First-principles data

- hydroxylated monoclinic HfO₂ (001) slab, 7.6 bridging OH per nm², 3.8 OH per nm² replaced by Br, reaction OH(surface) + 1/2 Br2(g) → Br(surface) + 1/2 O2(g) + 1/2 H2(g), in-plane supercell area: 1.05 nm2: rev-vdW-DF2//r2SCAN+rVV10 (remark: not checked against measurements) integral reaction energy at this coverage, averaged from zero coverage 1.98 eV
- a-InGaZnO₄ cooled at a rate of 270 × 10¹² K/s, O atom (bonded to 1 Ga and 2 Zn; 3.74 Å from the defect) at interstitial H (charge -1; as a hydroxyl; nearest metals Ga at 2.3 Å, Ga at 2.6 Å, In at 2.9 Å, Ga at 2.9 Å and Zn at 3.0 Å): r²SCAN (remark: not checked against measurements; a learned potential made the glass; metals trap two of the electrons, and in HSE06 such forms are almost never as stable as charge +1; includes a lasting rearrangement of the glass; without the cell's charged background, about 0.2 eV higher per unit of positive charge; with the core hole its sign may differ) initial-state ΔBE(O 1s) vs. the O mean in the defect-free film -0.51 eV, O 1s binding energy shift without final-state effects, relative to the same atom in the absence of the defect -0.19 eV
- single Ru adatom on the Mo_0.75Bi_0.25 top layer of Mo(110): r2SCAN+rVV10 (remark: this method missed its lab check on metal adatoms; the adatom is metastable, as it's lower once it enters or rearranges the surface; the adatom is partly embedded, or the surface buckles under it; the added element's arrangement is assumed) ΔE_ads from the free atom (negative = exothermic) -5.182 eV
- amorphous SiO₂ slab with an areal density of 4.1 OH per nm², etch step (*O)SiF3 + H2O(g) → *OH + SiF3(OH)(g) (H2O breaking the last Si-O back bond; once the site has reacted with 1 HF), reactant-state bonds at one Si centre: r(Si–F) = 1.56/1.57/1.57 Å, r(Si–O) = 1.59 Å, cell area = 1.45 nm²: HSE06-D3(BJ)//r2SCAN+rVV10 (remark: not checked against measurements; one patch of a glass that a learned potential made; one site of one small amorphous model; the surface is metastable, as it has a lower form) adsorption energy E_ads prior to reaction, with negative values for exothermic adsorption -0.78 eV, ΔE_rxn (separated reactants → separated products) 0.32 eV, ΔE_rxn (separated reactants → separated products, most favourable site found) 0.21 eV, reaction energy with products still adsorbed, relative to the separated reactants -0.64 eV, product desorption energy 0.97 eV